Calculated properties

crystal & space group & case & functional & result \\
\hline
CdZnGeSe4 & I-4 & - & GGA-PBEsol & lowest zone-center optical phonon frequency (negative if imaginary) 61.89 cm⁻¹ \\
Rb2PdOSe & Imm2 & +5.4% shear strain between [010] and [001] & r²SCAN & lowest zone-center optical phonon frequency (negative if imaginary) 50.05 cm⁻¹ \\
α-PbO2-type germanium dioxide & - & - & AM05 & lowest zone-center optical phonon frequency (negative if imaginary) 178.4 cm⁻¹ \\
orthorhombic Y2Fe2Ga & Immm & - & r²SCAN & lowest zone-center optical phonon frequency (negative if imaginary) 106.9 cm⁻¹ \\
rhombohedral SrBi2HfO6 & R3 & - & HSE & lowest zone-center optical phonon frequency (negative if imaginary) 73.55 cm⁻¹ \\
tetragonal LaSc2Cu & P4mm & - & GGA-PBEsol & lowest zone-center optical phonon frequency (negative if imaginary) 77.70 cm⁻¹ \\
rhombohedral In3AlAsSb3 & R3m & - & r²SCAN & lowest zone-center optical phonon frequency (negative if imaginary) 30.72 cm⁻¹ \\
tetragonal platinum(II) sulfide & P42/m & under uniaxial strain of -4.5% in the [110] direction & PET-MAD-S 1.6 (machine-learned potential) & lowest zone-center optical phonon frequency (negative if imaginary) 85.20 cm⁻¹ \\
α-Ti & P63/mmc & -1.2% biaxial strain in the (10-10) plane & AM05 & lowest zone-center optical phonon frequency (negative if imaginary) 126.2 cm⁻¹ \\
trigonal LuSnSbO6 & P312 & - & r²SCAN+D3(BJ) & lowest zone-center optical phonon frequency (negative if imaginary) 122.7 cm⁻¹; relative permittivity ε_r (electronic contribution, averaged over directions) 3.776; long-wavelength index of refraction (isotropic average) 1.943; birefringence Δn (n_e − n_o) -0.112 \\
NiAs-type barium oxide & - & under uniaxial strain of -1.2% in the [1-100] direction & WC & lowest zone-center optical phonon frequency (negative if imaginary) 84.52 cm⁻¹ \\
TaTiSi2 & Amm2 & - & PET-MAD-S 1.6 (machine-learned potential) & lowest zone-center optical phonon frequency (negative if imaginary) 169.8 cm⁻¹ \\
tetragonal KGaGeS4 & I-4 & - & vdW-DF2 & lowest zone-center optical phonon frequency (negative if imaginary) 72.77 cm⁻¹ \\
rhombohedral Ca2Rh3Zn & R-3m & - & r²SCAN & lowest zone-center optical phonon frequency (negative if imaginary) 89.34 cm⁻¹ \\
tetragonal Nb5Mo3 & P4/mmm & under 6 GPa & HSE & lowest zone-center optical phonon frequency (negative if imaginary) 51.17 cm⁻¹ \\
NaBiHf2O6 & Imm2 & - & r²SCAN & lowest zone-center optical phonon frequency (negative if imaginary) 30.72 cm⁻¹; relative permittivity ε_r (electronic contribution, averaged over directions) 4.837; long-wavelength index of refraction (isotropic average) 2.199 \\